Q: What does r2SCAN+rVV10 give for cubic antiperovskite lithium oxychloride(100) surface?
A: The γ_surf is 0.6 J m-2.